{"formula": "Sc₄TiN₄", "sg": "I4/m", "case": "scandium-site tungsten, 1 in 16", "xc": "BEEF-vdW", "density of states within about 0.4 eV of the Fermi energy [states/eV per atom]": 0.420}